Computed values

Calculations on an In atom (bonded to 6 O; 2.51 Å from the defect) at interstitial H (charge +1; as a hydroxyl; nearest metals In at 2.3 Å, In at 2.5 Å, In at 2.6 Å, Ga at 2.6 Å and In at 3.2 Å) in amorphous oxide with a metal composition of In:Ga:Zn = 5:1:3 with r2SCAN (remark: not checked against measurements; a learned potential made the glass; without the cell's charged background, about 0.2 eV higher per unit of positive charge; with the core hole its sign may differ) yield an initial-state In 1s core-level binding energy shift relative to the In average in the defect-free film of 0.48 eV and an initial-state ΔBE(In 1s) vs. the same atom without the defect of 0.43 eV.